PET-OMat-S (machine-learned potential) gives a Zn-for-Al substitution in BaSrPdAl (R3m) (1 in 7) a ΔE_sub of -0.08 eV.
MS1 gives an Al-for-Si substitution in Sn3Ge8Si (P3m1) (1 in 4) (remark: doubtful: it includes the strain energy of another functional's geometry) a ΔE_sub of -0.52 eV.
PET-OMat-S (machine-learned potential) gives P substituting for Pb in rock-salt PbSe (Fm-3m) (1 in 16) a ΔE_sub of 1.84 eV.
PBEsol gives Co substituting for Pt in PtIn2 (Fm-3m) (1 in 8) a ΔE_sub of 1.71 eV.
r2SCAN+SOC gives a Zn-for-In substitution in InGa2BAs4 (R3m) (1 in 4) (remark: doubtful: it includes the strain energy of another functional's geometry) a ΔE_sub of -0.26 eV.
r2SCAN+D3(BJ)-ATM gives a Cu-for-Mg substitution (next to 1 S and 3 Se) in MgCdSSe (Cm) (1 in 8) (remark: doubtful: it includes the strain energy of another functional's geometry) a ΔE_sub of 3.25 eV.
PBEsol gives an Au-for-Co substitution (next to 5 Hf and 2 Zr) in Hf3ZrCo2 (Pmc21) (1 in 8) a ΔE_sub of -0.01 eV.
PBEsol predicts that Hf substituting for Ta in TaIrCoAl (P4mm) (1 in 8) has a ΔE_sub of -0.17 eV.
HSE06 predicts that a Be-for-Zn substitution in Zn2SiO4 (I-42d) (1 in 8) has a ΔE_sub of -1.93 eV.
SevenNet-l3i5 (machine-learned potential) predicts that a Cu-for-Mg substitution (4-fold site) in Mg2Ge3O8 (P63mc) (1 in 4) has a ΔE_sub of 5.07 eV.
PBEsol gives a Li-for-Zn substitution in ZnTa2N4 (I41/amd) (1 in 4) a ΔE_sub of 0.40 eV.
PBEsol predicts that a Ga-for-Cd substitution (next to 1 Se and 3 Te) in Cd3ZnSeTe3 (Pmm2) (1 in 12) (remark: doubtful) has a ΔE_sub of 0.81 eV.